First-principles data

Task: estimate the r2SCAN+rVV10 shifted to the HSE06 gap result for tetragonal NaLaSe4 [P4/nbm, tetragonal].
Answer: refractive index perpendicular to the c axis at 589 nm 3.19 and refractive index n in the crystallographic c direction at λ = 589 nm 2.46